[r2SCAN on HSE06 geometries] rutile TiO2 (P42/mnm), Mn on Ti's site, charge +1, spin 2, about C1 symmetry, nucleus: O with 1 Mn at 1.86 Å and 2 Ti at 1.95 to 1.96 Å, 1.86 Å from the atom with the most spin (remark: a lower, rearranged state exists; in a test radical the isotropic part was over 25% off the all-electron value): isotropic ¹⁷O hyperfine coupling a = 1.17 MHz, axial ¹⁷O hyperfine coupling b (A∥ = a + 2b) = 1.70 MHz